Computed values

Crystal; Case; Method; Minimum adsorbate–substrate bond length d(O–Ta) [Å]; Length of the longest bond from oxygen to surface tantalum [Å]; Height h above the top non-H atom of the adsorbate-free slab [Å]
bare Ta(110) surface; O atom (bonded to 3 Ta of the surface) of adsorbed atomic O, at a coverage of 0.81/nm²; r2SCAN+rVV10; 2.03; 2.07; 1.1